Simulation summary

formula  system  functional  minimum H-Ru distance between adsorbate H and surface Ru [Å]  largest change in silicon-nitrogen bond length on adsorption [Å]  largest change in carbon-hydrogen bond length on adsorption [Å]  largest change in carbon-nitrogen bond length on adsorption [Å]
SiMe3(NMe2) adsorbed on Ru(0001), with a quarter layer of O in hcp hollows (2×2)  coverage 0.99 per nm², intact  r²SCAN+rVV10  2.05  0.052  0.030  0.019